Simulation summary

We ran r2SCAN+U on CaV(CO3)2 in R-3 and found that its Ca RMS displacement per axis at 0 K is 0.049 Å, its V RMS displacement per axis at 0 K is 0.041 Å, its C RMS displacement per axis at 0 K is 0.051 Å and its O RMS displacement per axis at 0 K is 0.060 Å.

When Ca2SnBr6 in P-31m is calculated with r2SCAN+rVV10, the Ca RMS displacement per axis at 0 K is 0.059 Å, the Sn RMS displacement per axis at 0 K is 0.050 Å and the Br RMS displacement per axis at 0 K is 0.055 Å.

We ran DFT-r2SCAN on NiAuF in Pmn21 and found that its Ni RMS displacement per axis at 0 K is 0.044 Å, its Au RMS displacement per axis at 0 K is 0.034 Å and its F RMS displacement per axis at 0 K is 0.063 Å.

When Ba2Sn3O8 in C2/m is calculated with DFT-r2SCAN, the Ba RMS displacement per axis at 0 K is 0.036 Å, the Sn RMS displacement per axis at 0 K is 0.032 Å and the O RMS displacement per axis at 0 K is 0.057 Å.

When alpha-lanthanum metaborate is calculated with DFT-r2SCAN, the La RMS displacement per axis at 0 K is 0.032 Å, the B RMS displacement per axis at 0 K is 0.051 Å and the O RMS displacement per axis at 0 K is 0.057 Å.

When ZrSeS in P21/m is calculated with r2SCAN+rVV10, the Zr RMS displacement per axis at 0 K is 0.041 Å, the Se RMS displacement per axis at 0 K is 0.041 Å and the S RMS displacement per axis at 0 K is 0.050 Å.

We ran DFT-r2SCAN on MnSc2S4 in C2/m and found that its Mn RMS displacement per axis at 0 K is 0.052 Å, its Sc RMS displacement per axis at 0 K is 0.046 Å and its S RMS displacement per axis at 0 K is 0.050 Å.

When K2MoO2(P2O7) in C2/c is calculated with DFT-r2SCAN, the K RMS displacement per axis at 0 K is 0.065 Å, the Mo RMS displacement per axis at 0 K is 0.038 Å, the P RMS displacement per axis at 0 K is 0.044 Å and the O RMS displacement per axis at 0 K is 0.064 Å.